1. ScCuAgF₆ in C2/c, #15: r2SCAN meta-GGA m*h (12° off [10−1]) 8.6 m_0, hole effective mass along the b axis 26 m_0, m*h (20° off [101]) 29 m_0
2. Sn₃ZnPt₄Ca₂ in P-4m2, #115: r2SCAN meta-GGA (remark: elastically unstable) stiffness coefficient c11 100 GPa, stiffness coefficient c12 73.7 GPa, stiffness coefficient c13 109 GPa, stiffness coefficient c33 151 GPa, stiffness coefficient c44 13.0 GPa, stiffness coefficient c66 -3.4 GPa
3. ZnMg₁₄Sc in P4/mmm, #123: r2SCAN meta-GGA DOS at EF 0.41 per eV per atom
4. Cs2Rb2KCuSb2 in R-3m: r²SCAN+rVV10 ΔHf -0.5 eV atom⁻¹
5. Li4V(BO3)2 in Pnnm: HSE06 hybrid DFT computed Eg 4.1 eV
6. Pt₈Ta in I4/mmm, #139: r2SCAN meta-GGA mean imaginary dielectric constant ε₂ due to interband transitions at wavelengths of 800 to 2500 nm 49
7. TaInOBr₂Cl₂ in C2, #5: r²SCAN+rVV10 shifted to the HSE06 gap principal refractive index at 589 nm (axis close to the bc-plane normal) 2.32, nb(589 nm) 2.47, n at 589 nm along the indicatrix axis 6° from the crystallographic c axis 2.85
8. Sr5Bi3F in I4/mcm: r²SCAN+rVV10 EFG Vzz (F) 0.17 ×10²¹ V/m², quadrupole asymmetry parameter for fluorine 0.00